DFT results

| formula | system | theory | remark | Eb (>0 bound) vs. interstitial F at 5.2 Å in a-Al2O3, EF = E_CBM(GaN) [eV] |
|---|---|---|---|---|
| V_O + F near the Al2O3/GaN(0001) interface | Al2O3/GaN interface #1 (Ga-polar, (0001)), 1.1 Å on the amorphous Al2O3 side | DFT-HSE06 | one site in one model; includes a wider rearrangement of the stack; not checked against measurements | 0.22 |